r2SCAN run on Sr3HfFeRuO9 (P3m1) (remark: doubtful: the cell and its end members may not have kept one structure) finished: energy of mixing from Sr3HfFe2O9 and Sr3HfRu2O9 in the P-3m1 structure = 35.28 meV/atom